| Formula | Space group | System | Method | Remark | Result |
|---|---|---|---|---|---|
| HfZrO4 | Pc | Ti on Hf's site next to interstitial H, polar orthorhombic phase, Hf and Zr in alternate (001) planes, charge 0, spin 1/2, about C1 symmetry, nucleus: O with 1 Ti at 2.08 Å, 2 Zr at 2.12 to 2.23 Å and 1 Hf at 2.22 Å, 2.08 Å from the atom with the most spin | HSE06 | - | ¹⁷O A_iso 2.57 MHz; uniaxial hyperfine constant b of the oxygen-17 nucleus (A∥ = a + 2b) -1.60 MHz; CQ(¹⁷O) -1.38 MHz; EFG asymmetry parameter η 0.38; spin-up minus spin-down electron count in the atom's Voronoi cell 0.007 electrons; l = 1 component of the spin population in the atom's PAW sphere -0.003 electrons |
| tetragonal strontium titanium trioxide | I4/mcm | Ag-for-Ti substitution, charge 0, spin 1/2, about C1 symmetry, nucleus: O with 1 Ti at 1.85 Å, 1 Ag at 2.11 Å and 2 Sr at 2.58 to 2.64 Å, 2.11 Å from the atom with the most spin | PBEsol on HSE06 geometries | this charge is never the stable one; some of the distortion may be the host's own | ¹⁷O A_iso -67.5 MHz; uniaxial hyperfine constant b of the oxygen-17 nucleus (A∥ = a + 2b) -28.1 MHz; CQ(¹⁷O) -3.97 MHz; spin-up minus spin-down electron count in the atom's Voronoi cell 0.179 electrons |
| HfO2 | Pca21 | F on O's site next to Si on Hf's site, charge 0, spin 1/2, on the O site with 3 Hf at a mean 2.10 Å, about C1 symmetry, nucleus: O with 3 Hf at 2.09 to 2.16 Å, 2.51 Å from the atom with the most spin | PBEsol on HSE06 geometries | this charge is never the stable one; the electron may be partly the host's own | ¹⁷O A_iso -33.2 MHz; uniaxial hyperfine constant b of the oxygen-17 nucleus (A∥ = a + 2b) -4.59 MHz; CQ(¹⁷O) 1.17 MHz; spin-up minus spin-down electron count in the atom's Voronoi cell 0.045 electrons |
| rutile titanium(IV) oxide | P4_2/mnm | Ag-for-Ti substitution, charge 0, spin 1/2, about D2h symmetry, nucleus: O with 2 Ti at 1.89 to 1.90 Å and 1 Ag at 2.09 Å, 2.09 Å from the atom with the most spin, mean of 2 alike | r²SCAN on HSE06 geometries | this charge is never the stable one; in a test radical the isotropic part was over 25% off the all-electron value | ¹⁷O A_iso -88.7 MHz; uniaxial hyperfine constant b of the oxygen-17 nucleus (A∥ = a + 2b) -25.1 MHz |
| α-Al2O3 | R-3c | Co on Al's site, charge -2, spin 1, about C3 symmetry, nucleus: O with 3 Al at 1.78 to 1.90 Å and 1 Co at 2.18 Å, 2.18 Å from the atom with the most spin, mean of 3 alike | PBEsol on HSE06 geometries | - | ¹⁷O A_iso -20.7 MHz; uniaxial hyperfine constant b of the oxygen-17 nucleus (A∥ = a + 2b) -3.44 MHz; CQ(¹⁷O) 2.28 MHz; spin-up minus spin-down electron count in the atom's Voronoi cell 0.033 electrons |
| argutite (germanium(IV) oxide) | - | Ge vacancy defect paired with a Si-for-Ge substitution, charge -2, spin 1, about C1 symmetry, nucleus: O with 3 Ge at 1.86 to 1.93 Å, 2.56 Å from the atom with the most spin | HSE06 | - | ¹⁷O A_iso -2.56 MHz; uniaxial hyperfine constant b of the oxygen-17 nucleus (A∥ = a + 2b) -2.21 MHz; CQ(¹⁷O) 7.60 MHz; EFG asymmetry parameter η 0.11; spin-up minus spin-down electron count in the atom's Voronoi cell 0.022 electrons; spin-up minus spin-down s occupation in the atom's PAW sphere 0.001 electrons |
| monoclinic gallium sesquioxide | - | Ga vacancy defect paired with a Sn-for-Ga substitution, charge 0, spin 1, on the Ga site with 4 O at a mean 1.84 Å and the Ga site with 4 O at a mean 1.84 Å, about C2h symmetry, nucleus: O with 2 Ga at 1.98 Å, with the most spin, mean of 2 alike | DD-PBE0 on HSE06 geometries | - | ¹⁷O A_iso -23.6 MHz; uniaxial hyperfine constant b of the oxygen-17 nucleus (A∥ = a + 2b) -68.2 MHz; CQ(¹⁷O) -14.9 MHz; spin-up minus spin-down electron count in the atom's Voronoi cell 0.942 electrons |
| zircon (ZrSiO4) | - | O vacancy defect paired with a F-for-O substitution, charge 0, spin 1/2, about Cs symmetry, nucleus: O with 1 Si at 1.68 Å and 2 Zr at 2.13 to 2.27 Å, 1.68 Å from the atom with the most spin, mean of 2 alike | HSE06 | this charge is never the stable one | ¹⁷O A_iso -2.28 MHz; uniaxial hyperfine constant b of the oxygen-17 nucleus (A∥ = a + 2b) -2.74 MHz; CQ(¹⁷O) -3.18 MHz; EFG asymmetry parameter η 0.71; spin-up minus spin-down electron count in the atom's Voronoi cell 0.018 electrons; l = 1 component of the spin population in the atom's PAW sphere 0.008 electrons |
| cubic yttrium sesquioxide | - | Si-for-Y substitution, charge 0, spin 1/2, on the Y site with 6 O at a mean 2.28 Å, about C1 symmetry, nucleus: O with 4 Y at 2.23 to 2.30 Å, 4.26 Å from the atom with the most spin, mean of 2 alike | DD-PBE0 on HSE06 geometries | this charge is never the stable one | ¹⁷O A_iso -18.1 MHz; uniaxial hyperfine constant b of the oxygen-17 nucleus (A∥ = a + 2b) -3.42 MHz; CQ(¹⁷O) -1.02 MHz; spin-up minus spin-down electron count in the atom's Voronoi cell 0.065 electrons |
| monoclinic zirconium(IV) oxide | - | Ge-for-Zr substitution paired with an Al-for-Zr substitution, charge 0, spin 1/2, about C1 symmetry, nucleus: O with 1 Al at 1.93 Å and 1 Zr at 2.21 Å, with the most spin | DD-PBE0 on HSE06 geometries | a lower, rearranged state exists | ¹⁷O A_iso -48.3 MHz; uniaxial hyperfine constant b of the oxygen-17 nucleus (A∥ = a + 2b) -121 MHz; CQ(¹⁷O) -13.6 MHz; spin-up minus spin-down electron count in the atom's Voronoi cell 0.801 electrons |
| MgO | Fm-3m | Li on Mg's site, charge +1, spin 1, about Cs symmetry, nucleus: O with 5 Mg at 2.12 to 2.23 Å and 1 Li at 2.31 Å, with the most spin, mean of 2 alike | DD-PBE0 on HSE06 geometries | HSE06, which gave the structure, may spread the hole too far | ¹⁷O A_iso -21.5 MHz; uniaxial hyperfine constant b of the oxygen-17 nucleus (A∥ = a + 2b) -55.0 MHz; CQ(¹⁷O) -14.5 MHz; spin-up minus spin-down electron count in the atom's Voronoi cell 0.732 electrons |
| α-quartz silicon(IV) oxide | P3_221 | Cd-for-Si substitution, charge -1, spin 1/2, about C1 symmetry, nucleus: O with 1 Si at 1.57 Å and 1 Cd at 2.05 Å, 2.97 Å from the atom with the most spin | PBEsol on HSE06 geometries | - | ¹⁷O A_iso -4.51 MHz; uniaxial hyperfine constant b of the oxygen-17 nucleus (A∥ = a + 2b) -20.5 MHz; spin-up minus spin-down electron count in the atom's Voronoi cell 0.137 electrons |
| hexagonal La2O3 | P-3m1 | Si on La's site, charge 0, spin 1/2, about Cs symmetry, nucleus: O with 4 La at 2.33 to 2.44 Å, 2.44 Å from the atom with the most spin, mean of 2 alike | r²SCAN on HSE06 geometries | this charge is never the stable one; probably depends on the cell's size; in a test radical the isotropic part was over 25% off the all-electron value | ¹⁷O A_iso -4.56 MHz; uniaxial hyperfine constant b of the oxygen-17 nucleus (A∥ = a + 2b) -4.20 MHz |
| zircon-type hafnium(IV) silicate | - | Si-on-Hf antisite defect paired with a P-for-Si substitution, charge 0, spin 1/2, about C1 symmetry, nucleus: O with 2 Si at 1.66 to 1.78 Å and 1 Hf at 2.36 Å, 1.78 Å from the atom with the most spin | DD-PBE0 on HSE06 geometries | - | ¹⁷O A_iso -98.7 MHz; uniaxial hyperfine constant b of the oxygen-17 nucleus (A∥ = a + 2b) -7.97 MHz; CQ(¹⁷O) -4.95 MHz; spin-up minus spin-down electron count in the atom's Voronoi cell 0.054 electrons |
| wurtzite zinc monoxide | - | Te-for-O substitution, charge +1, spin 1/2, about C1 symmetry, nucleus: O with 4 Zn at 1.95 to 2.01 Å, 3.18 Å from the atom with the most spin | r²SCAN on HSE06 geometries | in a test radical the isotropic part was over 25% off the all-electron value | ¹⁷O A_iso -28.6 MHz; uniaxial hyperfine constant b of the oxygen-17 nucleus (A∥ = a + 2b) -14.9 MHz |
| bixbyite diindium trioxide | Ia-3 | Al-for-In substitution paired with an Al-for-In substitution, charge +1, spin 1/2, on the In site with 6 O at a mean 2.18 Å and the In site with 6 O at a mean 2.19 Å, about C1 symmetry, nucleus: O with 1 Al at 1.88 Å and 2 In at 2.32 to 2.34 Å, with the most spin | HSE06 | - | ¹⁷O A_iso -40.8 MHz; uniaxial hyperfine constant b of the oxygen-17 nucleus (A∥ = a + 2b) -111 MHz; CQ(¹⁷O) -12.3 MHz; EFG asymmetry parameter η 0.26; spin-up minus spin-down electron count in the atom's Voronoi cell 0.720 electrons; spin-up minus spin-down s occupation in the atom's PAW sphere 0.010 electrons |